Calculated properties

the aqueous-phase oxidation of Si(OH)3-Ge(SiH3)3 (a model cluster for SiGe) with H2O2 at the Si-Ge bond (3 further explicit waters, etchant at 1 mol/L, multistep oxidation) was studied in r2SCAN-D4/SMD//B3LYP-D4 (remark: this method missed its lab check; ωB97M-V's barriers for Ge and SiGe are far above those from measured etch rates), where its ΔG‡(25 °C, largest rise from reactants or any earlier minimum) equals 53.7 kJ/mol and its log10 of the reaction rate per bond in 1/s from the Eyring equation at 25 °C with 1 M etchant equals 3.4.
Within PBE0-D3(BJ)/SMD//B3LYP-D4, Si-O bond breaking by F⁻(aq) in SiO2 modeled as a Si(OH)3-OSi(OH)2F cluster (3 further explicit waters, etchant at 1 mol/L, associative path) (remark: this method missed its lab check) is found to have a ΔG‡(25 °C, largest rise from reactants or any earlier minimum) of 55.4 kJ/mol and a log10 of the reaction rate per bond in 1/s from the Eyring equation at 25 °C with 1 M etchant of 3.1.
the aqueous cleavage of the Si-O bond of Si(OH)2-O in the ring Si(OH)2O(SiH2O)2 (a cluster model of strained SiO2) by F⁻ with NH4⁺ (3 further explicit waters, etchant at 1 mol/L, its parts already together, associative path) was studied in r2SCAN-D4/SMD//B3LYP-D4 (remark: this method missed its lab check), where its ΔG‡(25 °C, largest rise from reactants or any earlier minimum) equals 41.3 kJ/mol and its common logarithm of the transition-state theory (TST) rate per bond per second with 1 molar pre-associated etchant at 25 °C equals 5.6.
Within r2SCAN-D4/SMD//B3LYP-D4, aqueous-phase Si–O hydrolysis of the borosilicate glass model SiF3–OB(OH)2 with H3O⁺ as the acid (3 further explicit waters, etchant at 1 mol/L, associative path) (remark: this method missed its lab check; probably too high, as the hydronium must stay beside the bond) is found to have a ΔG‡(25 °C, largest rise from reactants or any earlier minimum) of 54.5 kJ/mol and a log10 of the reaction rate per bond in 1/s from the Eyring equation at 25 °C with 1 M etchant of 3.2.
the aqueous cleavage of the Si-O bond of Si(C(CH3)3)(CH3)2-OSiH3 (a cluster model of a silylated oxide or low-k film) by water (3 further explicit waters, in pure water, direct path with no adduct) was studied in ωB97M-V/SMD//B3LYP-D4 (remark: this method missed its lab check), where its ΔG‡(25 °C, largest rise from reactants or any earlier minimum) equals 159.5 kJ/mol and its log10 of the reaction rate per bond in 1/s from the Eyring equation for pure water at 25 °C equals -15.2.
Within ωB97M-V/SMD//B3LYP-D4, aqueous HF2⁻ attack on the In-O bond joining In(OH)2(H2O) and OSn(OH)3 in a cluster model of an In/Ga/Zn/Sn oxide like IGZO or ITO (3 further explicit waters, etchant at 1 mol/L, a path on which the metal first binds the new group) (remark: this method missed its lab check; the metal has fewer neighbors than in many solids, so may react far more easily than its film; the metal may hold too few waters; ωB97M-V's barriers on metals are below measured ones; forms with a further bridge, which can be much lower, were left out) is found to have a ΔG‡(25 °C, largest rise from reactants or any earlier minimum) of 53.7 kJ/mol and a log10 of the reaction rate per bond in 1/s from the Eyring equation at 25 °C with 1 M etchant of 3.4.
Within LC-ωPBE-D3(BJ)/SMD//B3LYP-D4, aqueous Ga-P scission with H3PO4 as the etching species (Ga(OH)2(H2O)-PH2 cluster for GaP) (no further explicit waters, etchant at 1 mol/L, a path on which the metal first binds the new group) (remark: this method missed its lab check; the metal has fewer neighbors than in many solids, so may react far more easily than its film; the metal may hold too few waters; ωB97M-V's barriers on metals are below measured ones) is found to have a ΔG‡(25 °C, largest rise from reactants or any earlier minimum) of 47.5 kJ/mol and a log10 of the reaction rate per bond in 1/s from the Eyring equation at 25 °C with 1 M etchant of 4.5.
Within PBE0-D3(BJ)/SMD//B3LYP-D4, the aqueous cleavage of the Si-N bond of Si(OSi(OH)3)(OH)2-NHSiH3 (a cluster model of nitride with silica on it) by HF with H3PO4 (3 further explicit waters, etchant at 1 mol/L, its parts already together, associative path) (remark: this method missed its lab check; ωB97M-V's Si-N barriers are far below those from measured etch rates) is found to have a ΔG‡(25 °C, largest rise from reactants or any earlier minimum) of 21.0 kJ/mol and a common logarithm of the transition-state theory (TST) rate per bond per second with 1 molar pre-associated etchant at 25 °C of 9.1.
Sn-O bond breaking by F⁻(aq) in SnO2 modeled as a Sn(OH)3-OSn(OH)3 cluster (no further explicit waters, etchant at 1 mol/L, an alternative to the lowest path found, a path on which the metal first binds the new group) was studied in ωB97M-V/SMD//B3LYP-D4 (remark: this method missed its lab check; the metal has fewer neighbors than in many solids, so may react far more easily than its film; the metal may hold too few waters; with so few waters the barrier may be far off; ωB97M-V's barriers on metals are below measured ones; forms with a further bridge, which can be much lower, were left out), where its ΔG‡(25 °C, largest rise from reactants or any earlier minimum) equals 113.4 kJ/mol.
the attack of water that breaks the Si–Si bond of the SiGe cluster model Si(OH)3-Si(SiH3)(GeH3)2 in the aqueous phase (3 further explicit waters, in pure water, associative path) was studied in PBE0-D3(BJ)/SMD//B3LYP-D4 (remark: this method missed its lab check), where its ΔG‡(25 °C, largest rise from reactants or any earlier minimum) equals 78.0 kJ/mol and its log10 of the reaction rate per bond in 1/s from the Eyring equation for pure water at 25 °C equals -0.9.
Within LC-ωPBE-D3(BJ)/SMD//B3LYP-D4, Si–N bond cleavage by F⁻ in the silicon nitride cluster model Si(NH2)3-NH2 in aqueous solution (4 further explicit waters, etchant at 1 mol/L, associative path) (remark: this method missed its lab check; ωB97M-V's Si-N barriers are far below those from measured etch rates) is found to have a ΔG‡(25 °C, largest rise from reactants or any earlier minimum) of 57.7 kJ/mol and a log10 of the reaction rate per bond in 1/s from the Eyring equation at 25 °C with 1 M etchant of 2.7.
NH4⁺-assisted hydrolysis of the Si-O bond in Si(OSiH3)3-OH, a cluster model of SiO2, in aqueous solution (3 further explicit waters, etchant at 1 mol/L, associative path) was studied in PBE0-D3(BJ)/SMD//B3LYP-D4 (remark: this method missed its lab check), where its ΔG‡(25 °C, largest rise from reactants or any earlier minimum) equals 85.6 kJ/mol and its log10 of the reaction rate per bond in 1/s from the Eyring equation at 25 °C with 1 M etchant equals -2.2.